Crystal  System  Method  Remark  Forward reaction barrier, E_a,fwd [eV]  Reverse activation energy from the adsorbed products [eV]
otherwise H-covered Si(001) with a (2×1) reconstruction  reaction SiH2CH3* → SiH* + CH4(g) (elimination from an adsorbed fragment; the group's CH3 leaves with one of its own H atoms) at the two atoms of one dimer (Si-SiH2CH3 and Si-H), surface cell area 2.36 nm²  r2SCAN+rVV10  not checked against measurements  2.74  1.05